As measured, InP (F-43m) has a Young's modulus of 89 GPa. As measured, InP (zincblende, F-43m) has a shear modulus of 36.5 GPa (isotropic polycrystal average). PBE gives wurtzite InP (space group P6₃mc) a shear modulus (Hill average) of 31.34 GPa, a Young's modulus (Hill average) of 80.18 GPa, an elastic constant C11 of 105.9 GPa, an elastic constant C12 of 43.19 GPa and an elastic constant C13 of 31.40 GPa.
PET-OMat-S (machine-learned potential) gives RuCoNi2Si8 (space group P2/m) a shear modulus (Hill average) of 39.66 GPa, a Young's modulus (Hill average) of 109.9 GPa, a Poisson's ratio (Hill average) of 0.385, a longitudinal speed of sound in a polycrystal of 6.473 km/s, a transverse speed of sound in a polycrystal of 2.796 km/s and an elastic Debye temperature of 393.1 K.
PET-MAD-S 1.6 (machine-learned potential) predicts that VTlC₂ (space group R3m) has a shear modulus (Hill average) of 34.90 GPa, a Young's modulus (Hill average) of 95.58 GPa, an elastic constant C11 of 189.7 GPa, an elastic constant C12 of 105.7 GPa, an elastic constant C13 of 75.46 GPa and an elastic constant C33 of 204.4 GPa.
MACE-MPA-0 (machine-learned potential) gives HfZr2SiO8 (space group R-3m) a shear modulus (Hill average) of 74.25 GPa, a Young's modulus (Hill average) of 201.4 GPa, an elastic constant C11 of 311.6 GPa, an elastic constant C12 of 174.8 GPa, an elastic constant C13 of 203.1 GPa and an elastic constant C33 of 316.2 GPa.
In the lab, PbSe (Fm-3m) shows a shear modulus of 25.3 GPa (300 K, ultrasonic pulse-echo), a Young's modulus of 64.8 GPa, a C11 of 117.8 GPa (cubic, single crystal, 298 K), a C12 of 19.8 GPa (rock salt, 195.8 K), a C44 of 16.42 GPa (rock salt, 195.8 K) and a Poisson's ratio of 0.29 (300 K, ultrasonic pulse-echo). PBE predicts that rock-salt PbSe (space group Fm-3m) has a shear modulus (Hill average) of 27.48 GPa, a Young's modulus (Hill average) of 69.01 GPa, an elastic constant C11 of 116.6 GPa, an elastic constant C12 of 12.27 GPa, an elastic constant C44 of 17.36 GPa and a Poisson's ratio (Hill average) of 0.256.
LDA predicts that Al₄P₃N (space group Amm2) (remark: doubtful) has a shear modulus (Hill average) of 52.31 GPa, a Young's modulus (Hill average) of 133.6 GPa, a Poisson's ratio (Hill average) of 0.277, a Vickers hardness (empirical estimate) of 7.899 GPa, a longitudinal speed of sound in a polycrystal of 8.060 km/s and a transverse speed of sound in a polycrystal of 4.480 km/s.
MACE-MPA-0 (machine-learned potential) gives GaInAg₇Au (space group Pm) a shear modulus (Hill average) of 15.90 GPa, a Young's modulus (Hill average) of 44.48 GPa, a Poisson's ratio (Hill average) of 0.399, a longitudinal speed of sound in a polycrystal of 3.049 km/s, a transverse speed of sound in a polycrystal of 1.252 km/s and an elastic Debye temperature of 159.2 K.
MACE-MPA-0 (machine-learned potential) gives SnAgNi₂ (space group Fm3̄m) a shear modulus (Hill average) of 31.29 GPa, a Young's modulus (Hill average) of 86.98 GPa, an elastic constant C11 of 142.2 GPa, an elastic constant C12 of 126.2 GPa, an elastic constant C44 of 70.41 GPa and a Poisson's ratio (Hill average) of 0.390.
PBEsol predicts that Sc3C2Cl (space group P-3m1) has a shear modulus (Hill average) of 73.10 GPa, a Young's modulus (Hill average) of 179.3 GPa, an elastic constant C11 of 252.2 GPa, an elastic constant C12 of 67.56 GPa and an elastic constant C13 of 43.90 GPa.
SevenNet-0 (machine-learned potential) gives ordered RbSr₀.₅Ba₀.₅Br₃ (space group P2₁/c) a shear modulus (Hill average) of 5.19 GPa and a Young's modulus (Hill average) of 13.80 GPa.
rev-vdW-DF2 predicts that B2NP (space group P-6m2) has a shear modulus (Hill average) of 42.92 GPa, a Young's modulus (Hill average) of 111.0 GPa, an elastic constant C11 of 433.5 GPa, an elastic constant C12 of 227.1 GPa, an elastic constant C13 of 0.05 GPa and an elastic constant C33 of 31.59 GPa.
PBEsol gives CaSrPCl (space group P4/mmm) a shear modulus (Hill average) of 30.24 GPa, a Young's modulus (Hill average) of 73.73 GPa, an elastic constant C11 of 71.27 GPa, an elastic constant C12 of 30.28 GPa, an elastic constant C13 of 11.65 GPa and an elastic constant C33 of 155.6 GPa.
LDA gives ordered In₀.₅Ga₀.₅N (space group P3m1) (in the InAlN₂ lattice) a shear modulus (Hill average) of 71.76 GPa, a Young's modulus (Hill average) of 191.6 GPa, an elastic constant C11 of 290.3 GPa, an elastic constant C12 of 141.2 GPa and an elastic constant C13 of 130.9 GPa.
PET-OMat-S (machine-learned potential) gives ordered CuS₀.₆₂₅Se₀.₃₇₅ (space group P3m1) a shear modulus (Hill average) of 11.99 GPa, a Young's modulus (Hill average) of 34.23 GPa, an elastic constant C11 of 91.83 GPa, an elastic constant C12 of 72.59 GPa, an elastic constant C13 of 68.38 GPa and an elastic constant C33 of 111.3 GPa.
SevenNet-l3i5 (machine-learned potential) predicts that Ca₅OTe₄ (space group I4/mmm) has a shear modulus (Hill average) of 18.49 GPa, a Young's modulus (Hill average) of 47.00 GPa, an elastic constant C11 of 60.56 GPa, an elastic constant C12 of 28.61 GPa, an elastic constant C13 of 16.23 GPa and an elastic constant C33 of 64.55 GPa.
MACE-MPA-0 (machine-learned potential) gives HfLu₄O₄Se₄ (space group C2/m) a shear modulus (Hill average) of 40.67 GPa and a Young's modulus (Hill average) of 104.0 GPa.
MACE-MPA-0 (machine-learned potential) gives Ti₂SnPb₃O₉ (space group P4mm) a shear modulus (Hill average) of 33.62 GPa, a Young's modulus (Hill average) of 86.84 GPa, an elastic constant C11 of 168.3 GPa, an elastic constant C12 of 86.21 GPa, an elastic constant C13 of 49.80 GPa and an elastic constant C33 of 54.45 GPa.
MACE-MPA-0 (machine-learned potential) gives In₃PAs₂ (space group C222) a shear modulus (Hill average) of 23.30 GPa, a Young's modulus (Hill average) of 61.69 GPa, a highest zone-centre vibration of the computed cell of 301.4 cm⁻¹, an energy relative to the C2221 order of 2.857 meV/atom, a Poisson's ratio (Hill average) of 0.324 and a Vickers hardness (empirical estimate) of 3.518 GPa.
PET-MAD-S 1.6 (machine-learned potential) predicts that Lu4AsPSe3 (space group P-6m2) has a shear modulus (Hill average) of 20.13 GPa, a Young's modulus (Hill average) of 54.96 GPa, an elastic constant C11 of 112.2 GPa, an elastic constant C12 of 76.73 GPa, an elastic constant C13 of 24.88 GPa and an elastic constant C33 of 136.7 GPa.
MACE-MPA-0 (machine-learned potential) predicts that AuIn2Sb2 (space group Aea2) has a shear modulus (Hill average) of 9.95 GPa and a Young's modulus (Hill average) of 27.88 GPa.
MACE-MPA-0 (machine-learned potential) predicts that WNb₃Si₈ (space group Immm) has a shear modulus (Hill average) of 130.7 GPa and a Young's modulus (Hill average) of 322.2 GPa.
PET-OMAD-S (machine-learned potential) gives ordered Ge₀.₇₅Si₀.₂₅ (space group P4̄m2) a shear modulus (Hill average) of 42.98 GPa, a Young's modulus (Hill average) of 107.0 GPa, an elastic constant C11 of 134.2 GPa, an elastic constant C12 of 27.26 GPa, an elastic constant C13 of 49.25 GPa and an elastic constant C33 of 110.4 GPa.
PET-OMat-S (machine-learned potential) gives AgAu₃ (space group Pm3̄m) (in the Au₃Zn lattice) a shear modulus (Hill average) of 22.21 GPa, a Young's modulus (Hill average) of 63.51 GPa, an elastic constant C11 of 165.6 GPa, an elastic constant C12 of 143.6 GPa, an elastic constant C44 of 35.49 GPa and a Poisson's ratio (Hill average) of 0.430.
PET-MAD-S 1.6 (machine-learned potential) gives TaSi7C8 (space group R3m) a shear modulus (Hill average) of 152.1 GPa, a Young's modulus (Hill average) of 365.8 GPa, an elastic constant C11 of 442.0 GPa, an elastic constant C12 of 87.48 GPa, an elastic constant C13 of 72.59 GPa and an elastic constant C33 of 495.4 GPa.
PET-MAD-S 1.6 (machine-learned potential) gives Al₅CuTa₂ (space group P4/mmm) a shear modulus (Hill average) of 110.9 GPa, a Young's modulus (Hill average) of 262.7 GPa, an elastic constant C11 of 267.1 GPa, an elastic constant C12 of 103.9 GPa, an elastic constant C13 of 65.02 GPa and an elastic constant C33 of 253.1 GPa.
PET-OMat-S (machine-learned potential) gives Sc₅GaN₆ (space group P6̄m2) a shear modulus (Hill average) of 70.00 GPa, a Young's modulus (Hill average) of 182.8 GPa, an elastic constant C11 of 217.2 GPa, an elastic constant C12 of 146.9 GPa, an elastic constant C13 of 97.34 GPa and an elastic constant C33 of 295.6 GPa.
PET-MAD-S 1.6+D3(BJ) (machine-learned potential) predicts that NaCl-type SrSe has a shear modulus (Hill average) of 31.59 GPa, a Young's modulus (Hill average) of 77.11 GPa, an elastic constant C11 of 109.4 GPa, an elastic constant C12 of 14.26 GPa, an elastic constant C44 of 23.89 GPa and a Poisson's ratio (Hill average) of 0.220.
MACE-MPA-0 (machine-learned potential) gives HfEuO₂S (space group P4/mmm) a shear modulus (Hill average) of 51.75 GPa, a Young's modulus (Hill average) of 132.4 GPa, an elastic constant C11 of 275.5 GPa, an elastic constant C12 of 93.19 GPa, an elastic constant C13 of 35.85 GPa and an elastic constant C33 of 117.8 GPa.
MACE-MPA-0 (machine-learned potential) predicts that CrLu₂CaO₆ (space group R3̄) has a shear modulus (Hill average) of 53.37 GPa, a Young's modulus (Hill average) of 138.7 GPa, an elastic constant C11 of 249.0 GPa, an elastic constant C12 of 105.7 GPa, an elastic constant C13 of 48.78 GPa and an elastic constant C33 of 167.8 GPa.
PET-OMat-S (machine-learned potential) gives NaLiTaO2 (space group Cm) a shear modulus (Hill average) of 33.45 GPa, a Young's modulus (Hill average) of 88.07 GPa, a highest zone-centre vibration of the computed cell of 538.2 cm⁻¹, a Poisson's ratio (Hill average) of 0.317, a longitudinal speed of sound in a polycrystal of 4.441 km/s and a transverse speed of sound in a polycrystal of 2.301 km/s.
EAM (force field) gives FeCoPd (space group P3m1) a shear modulus (Hill average) of 52.77 GPa, a Young's modulus (Hill average) of 143.1 GPa, an elastic constant C11 of 264.0 GPa, an elastic constant C12 of 130.5 GPa, an elastic constant C13 of 105.9 GPa and an elastic constant C33 of 274.9 GPa.
rigid-ion Morse (force field) predicts that Li8GeO6 (space group R-3) has a shear modulus (Hill average) of 41.32 GPa, a Young's modulus (Hill average) of 113.1 GPa, an elastic constant C11 of 187.8 GPa, an elastic constant C12 of 130.0 GPa, an elastic constant C13 of 96.94 GPa and an elastic constant C33 of 272.2 GPa.